{"compound": "Ni2Al3", "space_group": "P-3m1, trigonal", "system": "F interstitial migration, in the (001) plane, along the fastest axis", "method": "r2SCAN + harmonic transition-state theory", "remark": "not checked against measurements; the barrier within one plane is at rougher settings; one saddle of the network is mostly a move of host atoms, with an assumed prefactor; one hop wasn't confirmed by a DFT saddle, so a barrier may be higher; reaching this path from the most stable site may cost more", "log10 of the diffusion coefficient in m²/s at 100 °C": -22.7, "log10 of the diffusion coefficient in m²/s at 400 °C": -15.6, "log10 of the diffusion coefficient in m²/s at 800 °C": -12.4, "diffusion activation energy Q (from the slope of the Arrhenius plot at 400 °C) [eV]": 1.17, "log10 D_0 (D_0 in m²/s, T = 400 °C)": -6.9}
{"compound": "hydroxylated α-Al2O3(0001) with a bridging OH density of 15.3 nm⁻²", "system": "band of the bend of OH bonded to two Al (the highest in wavenumber of 3 such; one mode per cell) at the reacting site after the step O-H* + O-MoF5* → (O)2MoF4* + HF (earlier: MoF6 binds at O-H and loses F as HF), 1.4 nm² surface cell", "method": "DFT-PBEsol", "remark": "not checked against measurements; the product may have lower forms", "surface-normal component of the infrared intensity per cell [km/mol]": 0.2}
{"compound": "4H-SiC", "system": "Cl–C complex (Cl_C–C_Si), on the hexagonal site of C and the quasi-cubic site of Si, magnetic moment 1 μB at charge +2 and 0 μB at charge +1, metastable configuration at charge +2", "method": "HISS", "remark": "such values missed their lab check", "emission FWHM at 0 K for electron capture in charge state +2 [eV]": 0.37, "emission FWHM at 0 K for hole capture in charge state +1 [eV]": 0.62}
{"compound": "bare Co(0001)", "system": "F atom (bonded to 3 Co of the surface) of the adsorbed product of the step WF6 → WF5* + F*, coverage 1.19 per nm²", "method": "r2SCAN+rVV10", "remark": "the product may have lower forms", "shortest F–Co_surf bond distance [angstrom]": 2.01, "longest F–Co bond length to the surface [angstrom]": 2.03, "height above the topmost non-hydrogen atom of the adsorbate-free surface [angstrom]": 1.4}
{"compound": "organosilicate glass (SiCOH) in porous form (methyl:Si = 2:3, cell formula Si27C18O45H54)", "system": "reaction Si-CH3 + HBr → Si-Br + CH4 of one molecule with one Si-CH3 bond, mean value for 3 representative bonds", "method": "r2SCAN+rVV10", "remark": "barely checked against measurements; the glass is a bond-switching model; probably about 0.2 eV too low, to judge by coupled cluster on molecules", "relative TS energy ΔE_TS (w.r.t. the gas-phase reactant and guest-free glass) [eV]": 1.50, "reaction barrier measured from the molecule's most stable state beside the bond [eV]": 1.87}
{"compound": "reaction Al(N(CH3)2)(CH3)2* → Al(N(CH3)2)(CH3)* + CH3* on Al-terminated D023-ZrAl3(110)", "method": "RPBE//rev-vdW-DF2", "remark": "this method puts whole depositions too far uphill", "reaction energy for separately adsorbed reactants and products [eV]": -0.26}
{"compound": "Ti2AlN", "space_group": "P6_3/mmc, hexagonal", "system": "interstitial Cd (Cd_i)", "method": "PBEsol on r2SCAN geometries", "remark": "not checked against measurements; it pushes an atom of Al off its site", "Cd defect formation energy (reference: elemental bulk Cd) [eV]": 3.03}
{"compound": "amorphous oxide with a metal composition of In:Ga:Zn = 1:4:1", "system": "O atom (neighbours Ga at 1.87 Å (which has 5 O), Ga at 1.92 Å (5 O), In at 2.10 Å (5 O)), defect-free, melt-quenched sample 8", "method": "r2SCAN ΔSCF", "remark": "not checked against measurements; a learned potential made the glass", "oxygen 1s core-level binding energy minus its mean value in the film without defects [eV]": -0.27}
{"compound": "amorphous indium-zinc oxide (1:3 In:Zn)", "system": "Zn atom (bonded to 4 O; to 5 O without the defect; 2.05 Å from the defect) at an O vacancy (charge +2; the missing O was bonded to 4 Zn; nearest metals Zn at 1.9 Å, Zn at 2.1 Å, Zn at 2.4 Å, Zn at 2.9 Å and Zn at 2.9 Å)", "method": "HSE06 on r2SCAN geometries", "remark": "such values missed their lab check; a learned potential made the glass", "⁶⁷Zn quadrupole coupling C_Q (eQV_zz/h) [MHz]": -20.9}
{"compound": "ordered AlSb0.75As0.25", "space_group": "P-43m, cubic", "system": "interstitial Au (Au_i), ordered phase of the alloy, optimal growth conditions for incorporation, Au chemical potential -0.42 eV relative to its elemental reference", "method": "r2SCAN+rVV10 with HSE06 band edges", "remark": "a lower state may be missing; not checked against measurements", "formation energy E_f of the defect with charge +1 for a Fermi level at the top of the valence band [eV]": 1.06, "formation energy E_f of the defect with charge -1 for a Fermi level at the top of the valence band [eV]": 3.16}
{"compound": "W diffusion along the Σ3 (110) twist grain boundary in bcc Mo", "method": "DFT (r2SCAN)", "remark": "this method missed its lab check", "substitutional W energy relative to the most stable W site there [eV]": 0.00, "relative stability of the W_Mo–V_Mo pair (energy above the most stable W state there) [eV]": 2.72}
{"compound": "EtCpH adsorbed on Al-terminated NiAl(100)", "system": "EtCpH: 1-ethylcyclopentadiene", "method": "optB88-vdW//rev-vdW-DF2", "remark": "the same calculation in rev-vdW-DF2 missed its lab check", "ΔE_ads (negative for stable adsorption) [eV]": -2.82, "E_f (vs. CH4(g), H2(g)) [eV]": 4.26}
{"compound": "β-Ga2O3", "space_group": "C2/m, monoclinic", "system": "Zr–In complex (Zr_Ga–In_Ga), charge +1, on the Ga site with 6 O at 1.94 to 2.07 Å, atom: In with 6 O at 2.06 to 2.23 Å, part of the defect", "method": "r2SCAN ΔSCF", "remark": "such values missed their lab check, which had only other elements", "In 3d core-level shift with respect to In_Ga in the 0 charge state [eV]": 0.41, "initial-state In 3d binding-energy shift with respect to the In_Ga defect with charge 0 [eV]": 0.42, "final-state contribution to the In 3d core-level shift relative to In on the Ga site in charge state 0 [eV]": -0.01}
{"compound": "LiTaO3", "space_group": "R3c, rhombohedral", "system": "(10-11) cleavage, LiNbO3-type, stepped cleavage surface, 5.47 × 9.09 Å in-plane cell at an inter-axis angle of 86°", "method": "r2SCAN+rVV10 on r2SCAN geometries", "remark": "not checked against measurements; may depend on the slab's thickness; the slab may have begun to change phase, so it may depend on the thickness", "ideal work of separation to form two relaxed surfaces in the most favorable configuration found with r2SCAN [J m-2]": 3.31}
{"compound": "H_i defect in amorphous In-Hf-Zn oxide, cation ratio In:Hf:Zn = 3:1:2", "system": "S4 (145-atom structural model)", "method": "r2SCAN + transition-state theory", "remark": "a learned potential made the glass; the activation energy is too high, to judge by measurements on In-Ga-Zn oxides", "E_a of defect diffusion in charge state +1, 100–400 °C [eV]": 1.23, "log10 of the frequency factor D_0 for diffusion in cm²/s, charge +1, 100–400 °C": -2.5}
{"compound": "Pt on Si's site near the interface of pseudomorphic Si0.75Ge0.25 on Si(001)", "system": "2.1 Å from interface 1 on the Si0.75Ge0.25 side, site with 4 Si neighbors", "method": "hybrid DFT (HSE06)", "remark": "one site in one model", "net spin moment of the cell at charge +1 [μ_B]": 1, "d_min of the Pt atom (bond to Si, q = +1) [angstrom]": 2.348, "IAO atomic charge of Pt for the defect in charge state +1 [e]": 0.26, "maximum on-site spin moment from Hirshfeld partitioning, on Pt, charge state +1 [μ_B]": 0.20}